Computed values

When a Zn atom (neighbours O at 1.93, 1.96, 1.97 and 2.05 Å; nearest metal Zn at 3.08 Å; 2.43 Å from the defect) at interstitial H (charge +1; as a hydroxyl; nearest metals Zn at 2.4 Å, Zn at 2.5 Å, Zn at 2.6 Å, Zn at 2.7 Å and In at 2.7 Å) in amorphous indium-zinc oxide (1:2 In:Zn) is calculated with LAK ΔSCF on r²SCAN geometries (remark: not checked against measurements; a learned potential made the glass; without the cell's charged background, about 0.2 eV higher per unit of positive charge), the Zn 2p core-level shift (CLS) from the mean Zn binding energy in the pristine film is 0.16 eV.

When an O<sub>P</sub>-C<sub>P</sub> pair in ZB InP (charge 0, atom: In with 1 C at 2.18 Å and 2 P at 2.55 to 2.56 Å, 2.2 Å from the defect) is calculated with HSE06 ΔSCF on r²SCAN geometries (remark: such values missed their lab check, which had only other elements; one k-point can split like atoms by about 0.3 eV), the ΔE<sub>B</sub>(In 3d) relative to the perfect crystal is 0.34 eV.

When the band of the Si-O stretch of OH bonded to Si (mixed with the bend of OH bonded to Si; motion of the slab's own bonds; the higher in wavenumber of 2 such; 4 modes per cell) at the reacting site after the step O-H* + Si(nPr)(OMe)3 → O-Si(nPr)(OMe)2* + MeOH on α-cristobalite SiO2(101) with 4.9 single silanols per nm² (1.6 nm² cell) is calculated with rev-vdW-DF2 (remark: such values missed their lab check in r2SCAN+rVV10; the product may have lower forms), the harmonic band position averaged over modes with intensities as weights is 943 cm⁻¹.

We ran r²SCAN on an As<sub>O</sub> center in rutile TiO<sub>2</sub> (P4<sub>2</sub>/mnm, #136) (remark: this charge state isn't settled) and found that its Bader charge on As for defect charge state q = +7 is 2.89 e.